DFT results

HSE06 on r2SCAN+rVV10 geometries run on vacant O site at the 180° domain wall lying in the (010) plane of the polar o-phase (Pca2₁) of HfO₂, with the tetragonal pattern reversed and the polar layers in register, which is locally Pbca, at +1% biaxial strain across the polar axis, charge +2, defect at (0.25, 0.75, 0.25) of the non-polar parent's cell, 3-fold O site, one defect per 53 Å² of wall (remark: not checked against measurements; uncorrected for its images' field, which can attract the wall) finished: defect binding energy at the domain wall, where positive values favour binding = -0.001 eV, defect energy offset between the two domains, magnitude = 0.000 eV
hybrid DFT (HSE06) run on Al on Si's site near the interface of SiO2 on the polar faces of Al0.25Ga0.75N, 3.7 Å into the amorphous SiO2 from interface 1, the metal face, (0001), of Al0.25Ga0.75N against SiO2, at a site bonded to 4 O, Fermi level at the VBM of Al0.25Ga0.75N, against fcc Al and Si (remark: one site in one model; a hybrid's energy for a metal is a doubtful reference; not checked against measurements) finished: defect formation energy in charge state -1 = 3.14 eV
r2SCAN on HSE06 geometries run on h-BN, Be-Be pair (Be_{B}–Be_{B}), at the measured lattice, charge +1, spin 3/2, about C1 symmetry, nucleus: Be with 4 N at 1.62 to 1.95 Å, part of the defect, 1.62 Å from the atom with the most spin finished: isotropic hyperfine coupling constant for ⁹Be = 4.15 MHz, dipolar hyperfine coupling constant T of ⁹Be (A∥ = a_iso + 2T) = 0.26 MHz, beryllium-9 nuclear quadrupole coupling constant (NQCC) = 0.83 MHz, Voronoi spin population of the atom = -0.001 electrons
r2SCAN ΔSCF on r2SCAN+rVV10 geometries run on pristine (010) facet of β-phase Ga₂O₃, C atom (in C3H9Si; bonded to 3 H and Si; one of 3 alike) of the adsorbed product of the step SiMe3(NMe2) → SiMe3* + NMe2*, coverage 0.73 per nm² (remark: not checked against measurements; the surface is metastable, as it has a lower form; the product may have lower forms) finished: C 1s core-level shift (CLS) from the C site with 3 H and one Si as nearest neighbors in an isolated DMATMS molecule = 0.25 eV
DFT (r2SCAN) run on heavily doped GaSb (F-43m) with 1.56% substitution of Ga by Be ([Be] = 2.7×10²⁰ cm⁻³), periodic array of neutral dopants, at the undoped r2SCAN+rVV10 lattice, no spin-orbit coupling (remark: the same calculation in HSE06 missed its lab check) finished: calculated band gap change of the undoped host at the same hole concentration in a jellium background = 0.000 eV, absorption-edge upshift ΔE (undoped host + jellium, same hole concentration p) = 0.308 eV, optical mass m_opt with the acceptors replaced by host atoms and jellium at the same hole count = 0.305 m₀, unscreened plasmon energy of the undoped host at matched hole density in a homogeneous neutralizing background = 1.12 eV
transition-state theory with Eckart tunneling on PW6B95-D3(BJ)//ωB97X-D3(BJ) run on gas-phase protolysis of cyclopentadienylindium(I) with CH₃CH₂OH to In(CH₃CH₂O) + CpH (remark: the same calculation in ωB97M-V missed its lab check on rates) finished: log₁₀ of the second-order rate constant (cm³ molecule⁻¹ s⁻¹) in the infinite-pressure limit at 100 °C = -23.5, log₁₀ of the second-order rate constant (cm³ molecule⁻¹ s⁻¹) in the infinite-pressure limit at 200 °C = -21.5, log₁₀ of the second-order rate constant (cm³ molecule⁻¹ s⁻¹) in the infinite-pressure limit at 300 °C = -20.2, log₁₀ of the second-order rate constant (cm³ molecule⁻¹ s⁻¹) in the infinite-pressure limit at 400 °C = -19.3
DFT (r2SCAN) run on cubic Sc₂O₃ (Ia3̄), Mn at an interstitial site (Mnᵢ), in the lowest form on its migration path (remark: a rival form or path lies close; the supercell may bias an open shell's anisotropy; not checked against measurements) finished: lowest principal value of the defect elastic dipole, q = +3, Fermi energy at the valence-band maximum (expansion positive) = 7.0 eV, middle eigenvalue of the elastic dipole tensor, charge state +3, EF at the valence band maximum (positive for lattice expansion) = 10.9 eV, P_max(q = +3, EF = E_VBM), largest eigenvalue of the elastic dipole tensor (positive = expansion) = 15.9 eV
HSE06 on r2SCAN geometries run on amorphous multicomponent oxide with In, Ga and Zn cations in a mole ratio of 2:1:3, In atom (bonded to 6 O; 3.78 Å from the defect) at an O vacancy (charge +2; the missing O was bonded to 2 In and 2 Zn; nearest metals Zn at 2.1 Å, In at 2.3 Å, In at 2.3 Å, Zn at 2.4 Å and Zn at 3.5 Å) (remark: such values missed their lab check, which had only other elements; a learned potential made the glass) finished: ¹¹⁵In quadrupolar coupling constant C_Q = 378 MHz
DFT (r2SCAN) run on amorphous GaZnO_x (Ga/Zn = 1/5), O atom (neighbours Zn at 1.94 Å (which has 4 O), Zn at 1.97 Å (4 O), Zn at 1.98 Å (4 O), Zn at 2.05 Å (3 O); 2.85 Å from the defect) at an O vacancy (charge 0; the missing O was bonded to 4 Zn; nearest metals Zn at 1.3 Å, Zn at 1.7 Å, Zn at 1.8 Å, Zn at 2.9 Å and Zn at 3.5 Å) (remark: such values missed their lab check; a learned potential made the glass) finished: ¹⁷O quadrupolar coupling constant C_Q = 2.10 MHz, EFG asymmetry parameter η = 0.51
ωB97M-V/SMD//B3LYP-D4 run on aqueous cleavage of the Si-H bond of Si-H at a corner of a ten-atom cage cut from silicon and capped with H, as on a (111) face (a cluster model of silicon) by water (helped by NH3), 3 further explicit waters, etchant at 1 mol/L, associative path (remark: this method missed its lab check) finished: ΔG(separated reactants → reactant complex) at 25 °C = 29.0 kJ mol⁻¹, first transition-state free energy with respect to infinitely separated reactants (silicon–oxygen bond formation and hydrogen transfer, 25 °C) = 86.0 kJ mol⁻¹, ΔG(INT1, adduct) at 25 °C relative to separated reactants = 66.1 kJ mol⁻¹, ΔG_TS2 relative to the free reactants (Si-H breaking, T = 25 °C) = 115.9 kJ mol⁻¹, relative Gibbs energy ΔG of INT2 (bond cleaved, incoming group bound to the central atom, 25 °C, separated reactants as zero) = 98.5 kJ mol⁻¹, Gibbs free energy change from the separated reactants to the product complex at 25 °C = -17.3 kJ mol⁻¹
HISS run on diamond-cubic Ge, In-N pair (In_{Ge}–N_{Ge}), net spin 0 μB at charge 0 and 1 μB at charge -1 (remark: depends on the cell's size; this method missed its lab check) finished: (−/0) thermodynamic transition level above the valence band edge = 0.93 eV, (−/0) thermodynamic transition level below the conduction band edge = 0.13 eV
DFT (PBEsol) run on clean Si(111)-2×2 with adatoms, band of the bend of SiH bonded to three Si (2 modes per cell) at the reacting site after the step AsH3(g) → AsH2* + H* (at an adatom and the nearest rest atom (bare Si and bare Si)), 1.5 nm² cell (remark: the product may have lower forms) finished: harmonic band position averaged over modes with intensities as weights = 592 cm^-1